Simulation summary

[r2SCAN+rVV10] a 4-atom Rh cluster on bare wurtzite ZnO(10-10), lowest heaped or upright form (remark: its magnetic state differs between methods): minimum intra-cluster Rh-Rh bond length = 2.41 Å, nearest-neighbour distance to surface O = 2.13 Å, net Bader charge of the cluster = 0.33 e, Hirshfeld-partitioned net spin moment on the supported cluster = 5.8 Bohr magnetons, adhesion energy of the cluster to the support, without cluster relaxation energy (positive = attractive) = 5.36 eV
[HSE06 + Boltzmann transport with a constant mean free path] In1 Ir1 Li2 in #216, crystal structure from r2SCAN (remark: the same calculation in r2SCAN missed its lab check; the mean Hall coefficient's sign depends on the scattering that is assumed): weak-field ordinary Hall coefficient at 295 K = -0.494 ×10⁻¹⁰ m³/C
[LAK + Boltzmann transport] C54 TiSi2(001) with a flat, clean surface, primitive surface cell, with a the shortest axis and c the longest (remark: the same calculation in r2SCAN missed its lab check on pure metals; the bare face reconstructs in a wider cell): non-specularity 1 − p of electron scattering (0 if specular) = 0.090, ⟨Δρ·d⟩ per surface, average over current directions, thick film = 1.48 μΩ cm nm, excess resistivity × film thickness per surface, thick-film limit, for current flow along [100] = 1.03 μΩ cm nm, excess resistivity × film thickness per surface, thick-film limit, for current flow along [010] = 1.93 μΩ cm nm, unrelaxed 1 − p, with p the Fuchs specularity parameter (0 for specular reflection) = 0.079, resistivity increase due to surface scattering times film thickness, per surface, for thick films with specularity set to zero = 16.36 μΩ cm nm
[ωB97M-V//ωB97X-D3(BJ)] TeOF4 → TeF4 + O (gas phase) (remark: not checked against measurements): 0 K bond dissociation energy = 1.63 eV
[optB88-vdW//r2SCAN+rVV10] Ru (0001), bare, TaCl5 adsorbed, 1.01 nm² supercell (remark: not checked against measurements): molecular adsorption energy (negative if bound) = -3.35 eV
[r2SCAN-D4//ωB97X-D3(BJ)] gas-phase dissociative ionization e⁻ + AlCl(NHMe) → AlCl + NHMe⁺ (rearranged) + 2 e⁻ (remark: not checked against measurements): thermodynamic threshold (T = 0 K) = 8.50 eV
[r2SCAN+rVV10] 2L MoSe2 (R-type, AbA BcB → AbA CaC sliding), out-of-plane pressure of 1 GPa, stacking labeled bottom to top, anions in uppercase (remark: not checked against measurements): lattice constant set equal to that of the freestanding monolayer = 3.302 Å, change in the electrostatic potential step (top vacuum minus bottom vacuum) = 124.7 mV, 2D ferroelectric polarization (half the magnitude of the out-of-plane dipole change per area on switching) = 0.552 pC/m, potential energy barrier for sliding one layer over the other = 21.34 meV per unit cell, barrier height per unit area along the sliding path = 2.260 meV/Å², maximum interlayer shear stress = 597 MPa
[optB88-vdW//r2SCAN+rVV10] clean TiN(100) surface, reaction Ru(dmbd)(CO)3 → Ru(CO)3* + dmbd* (Ru(dmbd)(CO)3 = tricarbonyl(2,3-dimethylbutadiene)ruthenium) at a full inhibitor layer of aniline (bound by aniline → C6H6N* + ½ H2; 4.5 per nm²), 1.78 nm² supercell (remark: not checked against measurements; from a constrained structure, not a true saddle; its electronic state is in doubt; the inhibitors move aside, over an unknown barrier): activation barrier from the adsorbed state = 6.02 eV
[transition-state theory on RPBE with PBEsol's prefactor] molybdenum adatom on zirconium (0001) (remark: the same calculation in r2SCAN+rVV10 missed its lab check on barriers; the program warned about an electronic state; functionals disagree on its spin; the slab's magnetism may be an artefact; the prefactor is assumed, and may be tenfold off): adatom-surface atom exchange rate per path at 25 °C = 7100 s⁻¹, adatom-surface atom exchange rate per path at 100 °C = 360000 s⁻¹, adatom-surface atom exchange rate per path at 250 °C = 3.2e+07 s⁻¹, adatom-surface atom exchange rate per path at 400 °C = 3.8e+08 s⁻¹
[optB88-vdW//rev-vdW-DF2] the reaction SiHN(CH3)2* → N(CH3)2* + SiH* on Ni-terminated δ-Ni2Si(100) (axes b < a < c) (remark: the same calculation in rev-vdW-DF2 missed its lab check): barrier height from the adsorbed reactant to the transition state = 1.09 eV
[ωB97M-V//ωB97X-D3(BJ)] gaseous AlH2(vinyl), name: dihydrido(vinyl)aluminium: positive-ion energy change on relaxing from the neutral's geometry = -0.99 eV
[HSE06 + transition-state theory with r2SCAN prefactors] V_O defect in amorphous In-Ga oxide, In/Ga = 2/1, averaged over samples (remark: a learned potential made the glass; not checked against measurements): lg(D / cm² s⁻¹) at 100 °C for q = +2 = -18.8, lg(D / cm² s⁻¹) at 200 °C for q = +2 = -15.0, lg(D / cm² s⁻¹) at 300 °C for q = +2 = -12.6, lg(D / cm² s⁻¹) at 400 °C for q = +2 = -10.9
[rev-vdW-DF2] the reaction Ni(tmeda)Cl2* → Ni(CH3N(CH3)CH2CHN(CH3)CH3)Cl2* + H* on Al/Ni-terminated NiAl(110) precovered with 6.1 Cl per nm², 1.64 nm² cell, tmeda: tetramethylethylenediamine (remark: this method missed its lab check on clean surfaces' barriers; the layer rearranges into a higher form than its reference, and a lower one may exist; the search may have missed a lower arrangement of the layer): barrier height from the adsorbed reactant to the transition state = 2.28 eV, saddle-point energy with respect to the gaseous reactant = 0.45 eV, change in transition-state energy from the clean surface, with both energies relative to the gas = -0.10 eV
[rev-vdW-DF2//r2SCAN+rVV10] clean TiO2(110) (rutile), reaction Ti(HCOO)2* + HCOOH(g) → Ti(HCOO)3* + H* (on O) at a top Ti atom (originally bonded to 5 O), 1.15 nm² surface cell (remark: not checked against measurements; a state may be metastable; sensitive to the slab's thickness): reaction energy of the ligand uptake step = -0.52 eV
[RPBE] Ta in Im-3m, Sn on Ta's site next to a vacancy of Ta, in the lowest form on its migration path (remark: a rival form or path lies close; the same calculation in PBEsol missed its lab check): lowest principal value of the force dipole tensor (positive when it dilates the crystal) = -6.8 eV, P_2, elastic dipole tensor eigenvalue with P_1 ≤ P_2 ≤ P_3 (positive for expansion) = -5.3 eV, largest principal value of the elastic dipole tensor (positive for lattice expansion) = -5.3 eV
[ωB97M-V/SMD//B3LYP-D4] reaction of the OH⁻ anion with GeH3–SnH3 (model compound for GeSn) that cleaves the Ge–Sn linkage in water, 3 more waters included explicitly, 1 mol dm⁻³ etchant, proceeds directly with no adduct (remark: this method missed its lab check): reactant-complex free energy at 25 °C, referenced to the free reactants = 30.1 kJ/mol, Gibbs energy at 25 °C of transition state 1 (Ge–O formation with Ge–Sn scission) with respect to the infinitely separated reactants = 74.9 kJ/mol, free energy at 25 °C of the bond-cleaved intermediate with a new group on the centre, relative to the isolated reactants = 53.7 kJ/mol, G_rel of the 2nd TS (H transfer, 25 °C, reference: reactants at infinite separation) = 106.2 kJ/mol, G_rel of the product complex (25 °C, reference: infinitely separated reactants) = 43.6 kJ/mol